Calculated properties

Crystal	Symmetry	System	Method	Calculated band-gap energy [eV]
SnPdCuAg	Pm	under biaxial strain of -1.2% in the (100) plane	GGA-PBEsol	0.00